Simulation summary

| Formula | Space group | System | Theory | Remark | Result |
|---|---|---|---|---|---|
| Sc2HfTiRu2Co2 | P4mm, tetragonal | 1/1 superlattice | SevenNet-l3i5 (machine-learned potential) | - | elastic stiffness coefficient c44 28.58 GPa; νH 0.386; aggregate compressional wave velocity VP 5.049 km s⁻¹; polycrystalline transverse sound velocity 2.179 km s⁻¹; Debye temperature (elastic) 293.5 K |
| Li2LaYCu4P4 | P-3m1 | 1 + 1 superlattice | PET-MAD-S 1.6 (machine-learned potential) | - | elastic stiffness coefficient c44 43.91 GPa; νH 0.264; aggregate compressional wave velocity VP 5.334 km s⁻¹; polycrystalline transverse sound velocity 3.023 km s⁻¹; Debye temperature (elastic) 400.8 K |
| HfCo4Zn | F-43m, cubic | - | DFT (PBEsol) | - | elastic stiffness coefficient c44 87.67 GPa; maximum zone-centre phonon frequency ω_max of the modelled cell 386.3 cm⁻¹; max. atomic spin moment ms 0.786 μ_B; νH 0.330; aggregate compressional wave velocity VP 5.300 km s⁻¹; polycrystalline transverse sound velocity 2.669 km s⁻¹ |
| BaNiRuGe2 | I-4m2, tetragonal | - | SevenNet-0 (machine-learned potential) | doubtful: it relaxed to a cell whose proportions differ from the given one's by over 8% | elastic stiffness coefficient c44 24.03 GPa; νH 0.333; aggregate compressional wave velocity VP 3.556 km s⁻¹; polycrystalline transverse sound velocity 1.780 km s⁻¹; Debye temperature (elastic) 214.8 K |
| Mn3Co | P-6m2, hexagonal | - | MEAM (force field) | - | elastic stiffness coefficient c44 33.56 GPa; νH 0.367; aggregate compressional wave velocity VP 5.235 km s⁻¹; polycrystalline transverse sound velocity 2.399 km s⁻¹; Debye temperature (elastic) 351.8 K |
| Co2AgSn | P4/mmm, tetragonal | - | DFT (PBEsol) | - | elastic stiffness coefficient c44 109.2 GPa; νH 0.335; aggregate compressional wave velocity VP 4.934 km s⁻¹; polycrystalline transverse sound velocity 2.458 km s⁻¹; Debye temperature (elastic) 341.1 K |
| SrMgCu2 | P4/mmm, tetragonal | - | PET-OMat-S (machine-learned potential) | - | elastic stiffness coefficient c44 20.81 GPa; maximum zone-centre phonon frequency ω_max of the modelled cell 218.4 cm⁻¹; νH 0.274; aggregate compressional wave velocity VP 3.939 km s⁻¹; polycrystalline transverse sound velocity 2.197 km s⁻¹; Debye temperature (elastic) 264.2 K |
| BaAgSb | P63/mmc | - | DFT (PBEsol) | - | elastic stiffness coefficient c44 26.92 GPa; νH 0.240; aggregate compressional wave velocity VP 3.538 km s⁻¹; polycrystalline transverse sound velocity 2.069 km s⁻¹; Debye temperature (elastic) 219.0 K |